DFT results

(2×1)-reconstructed Ge(100) carrying one Cl on every dimer atom, etch step (*Ge)GeCl3 → *GeCl + GeCl2(g) (GeCl2 leaving; once the site has reacted with 2 HCl), 1.28 nm² cell
functional: transition-state theory on RPBE//r2SCAN+rVV10
remark: r2SCAN+rVV10 missed its lab check on barriers; includes the strain of a crowded layer
log10 of the rate constant of crossing the barrier in s⁻¹ (25 °C): 0.1
log10 of the rate constant of crossing the barrier in s⁻¹ (250 °C): 5.8
log10 of the rate constant of crossing the barrier in s⁻¹ (600 °C): 8.8

α-cristobalite SiO2(101) with 4.9 single silanols per nm², reaction O-Si(OEt)3* → O-Si(OH)(OEt)2* + CH2=CH2 (alkene elimination; following O-H* + Si(OEt)4 → O-Si(OEt)3* + EtOH; the grafted Si is bonded to one O of the surface), 1.63 nm² cell
functional: transition-state theory on r2SCAN+rVV10
remark: not checked against measurements
log10 of the rate constant of crossing the barrier in s⁻¹ (100 °C): -13.0
log10 of the rate constant of crossing the barrier in s⁻¹ (200 °C): -7.6
log10 of the rate constant of crossing the barrier in s⁻¹ (300 °C): -4.0
log10 of the rate constant of crossing the barrier in s⁻¹ (400 °C): -1.5

2×1 reconstruction of the clean Si(001) surface, reaction PH3(g) → PH2* + H* (dissociative adsorption) at neighbouring atoms of two dimers in one row (bare Si and bare Si), 2.36 nm² cell
functional: transition-state theory on HSE06-D3(BJ)//r2SCAN+rVV10
remark: r2SCAN+rVV10 missed its lab check on barriers; the path was followed in a higher electronic state
log10 of the rate constant of crossing the barrier in s⁻¹ (from the adsorbed state, 400 °C): 9.2
log10 of the rate constant of crossing the barrier in s⁻¹ (from the adsorbed state, 600 °C): 10.0
log10 of the rate constant of crossing the barrier in s⁻¹ (from the adsorbed state, 800 °C): 10.5
log10 of the rate constant of crossing the barrier in s⁻¹ (from the adsorbed state, 1000 °C): 10.8

hydrogen-covered Si₀.₂₅Ge₀.₇₅ (001) surface with 2×1 periodicity, apart from the reaction site, reaction Cl* + H* → HCl(g) (recombinative desorption) at the two atoms of one dimer (Si-Cl and Si-H), 2.51 nm² cell
functional: transition-state theory on HSE06-D3(BJ)//r2SCAN+rVV10
remark: r2SCAN+rVV10 missed its lab check on barriers; one random arrangement of the alloy; the products lie above the transition state
log10 of the rate constant of crossing the barrier in s⁻¹ (300 °C): -9.2
log10 of the rate constant of crossing the barrier in s⁻¹ (400 °C): -5.7
log10 of the rate constant of crossing the barrier in s⁻¹ (500 °C): -3.2

m-HfO₂(1̄11) surface with mixed hydroxylation, 2.3 bridging and 2.3 terminal OH per nm², reaction O-H* + O-ZnEt* → (O)2Zn* + C2H6 (later ligand exchange; following O-H* + ZnEt2 → O-ZnEt* + C2H6; the grafted Zn is bonded to one O and one OH of the surface), 1.31 nm² cell
functional: transition-state theory on HSE06-D3(BJ)//r2SCAN+rVV10
remark: r2SCAN+rVV10 missed its lab check on barriers
log10 of the rate constant of crossing the barrier in s⁻¹ (100 °C): -10.4
log10 of the rate constant of crossing the barrier in s⁻¹ (200 °C): -5.6
log10 of the rate constant of crossing the barrier in s⁻¹ (300 °C): -2.5
log10 of the rate constant of crossing the barrier in s⁻¹ (400 °C): -0.2

otherwise H-covered Si(001)-2×1, with its top two layers of Ge, reaction Cl* + H* → HCl(g) (recombinative desorption) at neighbouring atoms of two dimers in one row (Ge-Cl and Ge-H), 2.36 nm² cell
functional: transition-state theory on RPBE//r2SCAN+rVV10
remark: r2SCAN+rVV10 missed its lab check on barriers; the products lie above the transition state; the saddle may be that of another motion
log10 of the rate constant of crossing the barrier in s⁻¹ (400 °C): 1.7
log10 of the rate constant of crossing the barrier in s⁻¹ (600 °C): 4.7
log10 of the rate constant of crossing the barrier in s⁻¹ (800 °C): 6.5
log10 of the rate constant of crossing the barrier in s⁻¹ (1000 °C): 7.8

bare beta-Si₃N₄(0001), etch step *NH2 + *NH → *N + NH3(g) (NH3 forming from NH2 and a neighbouring NH; once the site has reacted with 3 HCl), 1.50 nm² cell
functional: transition-state theory on r2SCAN+rVV10
remark: not checked against measurements; the initial surface may have a lower form; the products lie above the transition state; the surface is metastable, as it has a lower form
log10 of the rate constant of crossing the barrier in s⁻¹ (25 °C): -3.4
log10 of the rate constant of crossing the barrier in s⁻¹ (250 °C): 3.8
log10 of the rate constant of crossing the barrier in s⁻¹ (600 °C): 7.6

hydroxylated α-Al2O3(0001), with 15.3 bridging OH per nm², reaction O-H* + TaCl5 → O-TaCl4* + HCl (first ligand exchange), 1.37 nm² cell
functional: transition-state theory on HSE06-D3(BJ)//r2SCAN+rVV10
remark: r2SCAN+rVV10 missed its lab check on barriers; a lower path may exist
log10 of the rate constant of crossing the barrier in s⁻¹ (from an intermediate, 100 °C): 2.6
log10 of the rate constant of crossing the barrier in s⁻¹ (from an intermediate, 200 °C): 4.9
log10 of the rate constant of crossing the barrier in s⁻¹ (from an intermediate, 300 °C): 6.4
log10 of the rate constant of crossing the barrier in s⁻¹ (from an intermediate, 400 °C): 7.4

hydrogen-passivated silicon (001) 2×1 surface at −1.5% strain parallel to the surface, reaction C (second layer) + Si (top layer) → C (top layer) + Si (second layer) (direct exchange between the top two layers; the two bonded atoms swap places directly, with no adatom or vacancy to help), 2.29 nm² cell
functional: transition-state theory on RPBE//r2SCAN+rVV10
remark: not checked against measurements; a spin crossing wasn't calculated; a structure isn't fully relaxed; its electronic state is in doubt
log10 of the rate constant of crossing the barrier in s⁻¹ (400 °C): -8.4
log10 of the rate constant of crossing the barrier in s⁻¹ (600 °C): -3.3
log10 of the rate constant of crossing the barrier in s⁻¹ (800 °C): -0.1
log10 of the rate constant of crossing the barrier in s⁻¹ (1000 °C): 2.0

(101̄0) face of AlN with one F adsorbed on each topmost Al site and one H on each topmost N site, etch step *AlF + *NH + HF(g) + HF(g) → *AlF-F + *NH-H + HF(g) (HF splitting its H-F bond over AlF and NH, with a second HF as the proton's relay), 0.93 nm² cell
functional: transition-state theory on HSE06-D3(BJ)//r2SCAN+rVV10
remark: not checked against measurements; the products lie above the transition state
log10 of the rate constant of crossing the barrier in s⁻¹ (from the adsorbed state, 25 °C): -24.9
log10 of the rate constant of crossing the barrier in s⁻¹ (from the adsorbed state, 250 °C): -9.6
log10 of the rate constant of crossing the barrier in s⁻¹ (from the adsorbed state, 600 °C): -1.4

otherwise clean Si(001) 2×1 surface with one P atom in the nearest equivalent outermost-layer site not bonded to the site, reaction SiH2Cl* → SiH2* + Cl* (decomposition of an adsorbed fragment; the group's Cl moves to a surface Si atom that is three or more bonds from its site, and its Si atom bonds to a surface Si atom that is two bonds from its site) at the two atoms of one dimer (Si-SiH2Cl and Si-Cl), 2.36 nm² cell
functional: transition-state theory on rev-vdW-DF2//r2SCAN+rVV10
remark: r2SCAN+rVV10 missed its lab check on barriers; a state with two lone dangling bonds may have a lower, spin-polarized form
log10 of the rate constant of crossing the barrier in s⁻¹ (from the start of the path, 400 °C): 8.2
log10 of the rate constant of crossing the barrier in s⁻¹ (from the start of the path, 600 °C): 9.0
log10 of the rate constant of crossing the barrier in s⁻¹ (from the start of the path, 800 °C): 9.6
log10 of the rate constant of crossing the barrier in s⁻¹ (from the start of the path, 1000 °C): 9.9

F-covered Ti(0001) (0.8 F atoms per nm² on the terrace), etch step *TiF2 + *F → TiF3(g) (the Ti is an adatom, and takes F from the terrace), 1.19 nm² cell
functional: transition-state theory on rev-vdW-DF2//r2SCAN+rVV10
remark: not checked against measurements; its electronic state is in doubt; r2SCAN+rVV10's magnetism here may be an artefact; the products lie above the transition state
log10 of the rate constant of crossing the barrier in s⁻¹ (25 °C): 1.8
log10 of the rate constant of crossing the barrier in s⁻¹ (250 °C): 6.6
log10 of the rate constant of crossing the barrier in s⁻¹ (600 °C): 9.2

bare Rh(111) surface, reaction WCl5 → WCl4* + Cl* (dissociative adsorption), 0.99 nm² cell
functional: transition-state theory on rev-vdW-DF2//r2SCAN+rVV10
remark: r2SCAN+rVV10 missed its lab check on barriers; its electronic state is in doubt; r2SCAN+rVV10's magnetism here may be an artefact
log10 of the rate constant of crossing the barrier in s⁻¹ (from the adsorbed state, 100 °C): 11.3
log10 of the rate constant of crossing the barrier in s⁻¹ (from the adsorbed state, 200 °C): 11.6
log10 of the rate constant of crossing the barrier in s⁻¹ (from the adsorbed state, 300 °C): 11.8
log10 of the rate constant of crossing the barrier in s⁻¹ (from the adsorbed state, 400 °C): 11.9